- AlN (aluminum nitride), boron-vacancy pair (B$_{\mathrm{Al}}$–Va$_{\mathrm{Al}}$), most stable configuration of each charge state: HSE (remark: not checked against measurements) lowest of the three principal elastic dipole components, charge -3, Fermi level pinned to the VBM (positive = lattice dilation) -27.1 eV, median eigenvalue of P$_{ij}$ for q = -3 and E$_{F}$ = E$_{v}$ (positive = lattice expansion) 6.6 eV, highest elastic dipole principal value for the defect with charge -3, Fermi level at the top of the valence band (expansion positive) 13.0 eV